Simulation summary

r2SCAN gives pyrite-type N2Si a mean atomic volume of 7.3 Å3/atom.

r2SCAN+U gives Ca3Cr2O7 (space group Cmc21) a mean atomic volume of 11.3 Å3/atom.